Simulation summary

Task: estimate the one-shot HSE06 on r²SCAN+rVV10 orbitals and geometries result for a free-standing (110) film of 12 cation layers cut from tetragonal (P42/nmc) Hf0.5Zr0.5O2 (indexed on a 3.6 × 3.6 × 5.2 Å cell, Hf and Zr in alternate planes, bare) (remark: not checked against measurements; it may have no barrier to the lower form; only metastable).
Answer: surface energy (mean of both faces) 1.53 J/m2 and energy relative to the bulk monoclinic (P21/c) phase 334.1 meV per cation

Task: estimate the one-shot HSE06 on r²SCAN+rVV10 orbitals and geometries result for a free-standing ZrO2 slab (parent phase: monoclinic P21/c, orientation: (-111), cation layers: 6) (2×1 cell, bare) (remark: not checked against measurements).
Answer: surface energy (mean of both faces) 1.04 J/m2 and energy relative to the bulk monoclinic (P21/c) phase 240.5 meV per cation